Crystal, Symmetry, Case, Method, Ionization potential [eV]
Sc3C2F, P-3m1, "(11-20) surface, 5.0 Å film", rSCAN, 3.58
monoclinic Li₂CO₃, -, "(001) surface, 11.5 Å film", RPBE, 5.89